formula & case & functional & remark & result \\
\hline
gallium zinc oxide (amorphous, 1 Ga per 1 Zn) & Zn atom (bonded to 5 O; 3.99 Å from the defect) at an O vacancy holding one H (charge -1; as H on metal; the missing O was bonded to 2 Ga and 2 Zn; nearest metals Ga at 1.3 Å, Zn at 1.8 Å, Zn at 2.1 Å, Zn at 3.2 Å and Zn at 3.4 Å) & DFT (r2SCAN) & such values missed their lab check; a learned potential made the glass; metals trap two of the electrons, and in HSE06 such forms are almost never as stable as charge +1 & quadrupole coupling C_Q of ⁶⁷Zn 15.4 MHz; field-gradient asymmetry η 0.39 \\
the gas-phase dissociative ionization e⁻ + GaHBr → GaBr + H⁺ + 2 e⁻ & - & B2GP-PLYP-D3(BJ)//ωB97X-D3(BJ) & not checked against measurements & thermochemical threshold energy at 0 K 14.50 eV \\
amorphous HfF4 & reaction Hf* + 4 F* + 4 SiBr4(g) → Hf vacancy + HfBr4(g) + 4 SiFBr3(g) at a top Hf atom (originally bonded to 6 F), 1.39 nm² cell & RPBE//r²SCAN+rVV10 & r2SCAN+rVV10 missed its lab check on which materials etch; one site of one small amorphous model & overall reaction energy per atom removed -0.18 eV \\
reduced-density amorphous InGaZnO4 (ρ = 5.24 g cm⁻³) & Ga atom (bonded to 4 O; 2.97 Å from the defect) at interstitial H (charge -1; as H on metal; nearest metals Ga at 1.5 Å, Zn at 2.7 Å, Ga at 2.8 Å, Ga at 3.0 Å and In at 3.0 Å) & DFT (r2SCAN) & not checked against measurements; a learned potential made the glass; usually not the lowest form at this charge; without the cell's charged background, about 0.2 eV higher per unit of positive charge; with the core hole its sign may differ & initial-state Ga 1s binding-energy shift (relative to its element's mean in the defect-free film) 0.01 eV; initial-state Ga 1s binding-energy shift (relative to the same atom without the defect) 0.00 eV \\
Si–N bond-breaking reaction of Si(NHSiH3)3-NH2 (a cluster representing silicon nitride) with F⁻ and NH4⁺ in water & 3 further explicit waters, etchant at 1 mol/L, its parts already together, associative path & PBE0-D3(BJ)/SMD//B3LYP-D4 & this method missed its lab check; ωB97M-V's Si-N barriers are far below those from measured etch rates & Gibbs energy barrier at 25 °C (largest rise from the reactants or any minimum reached first) 49.2 kJ/mol; log10 of the Eyring rate per bond in s⁻¹ (25 °C, 1 mol/L of preassociated etchant) 4.2 \\
sixfold-coordinated site on ScF3(100) & reaction ScI* + F* + SiI4(g) → ScI2* + SiFI3(g) at a top Sc atom (originally bonded to 6 F), 1.62 nm² cell & rev-vdW-DF2//r²SCAN+rVV10 & not checked against measurements & reaction energy of the ligand's uptake -0.34 eV \\
Nb-substituted ZnO (P63mc, Zn-site dopant fraction 6.25%, dopant concentration 2.6×10²¹ cm⁻³) & periodic array of neutral dopants, at the undoped r2SCAN lattice, no spin-orbit coupling & LAK on r²SCAN geometries & the same calculation in HSE06 missed its lab check & rise of the absorption edge (undoped host with as many electrons in rigid bands) 1.965 eV; optical effective mass (undoped host with as many electrons in rigid bands) 0.579 m_e; unscreened plasma energy (undoped host with as many electrons in rigid bands) 2.51 eV \\
aqueous acid attack by H3O⁺ on cluster-modeled SiGe (SiH2(GeH3)-GeH3) with hydrolytic Si-Ge bond rupture & 3 further explicit waters, etchant at 1 mol/L, direct path with no adduct & ωB97M-V/C-PCM//B3LYP-D4 & this method missed its lab check; probably too high, as the hydronium must stay beside the bond; ωB97M-V's barriers for Ge and SiGe are far above those from measured etch rates & Gibbs energy barrier at 25 °C (largest rise from the reactants or any minimum reached first) 187.7 kJ/mol; log10 of the Eyring rate per bond in s⁻¹ (25 °C, 1 mol/L of etchant) -20.1 \\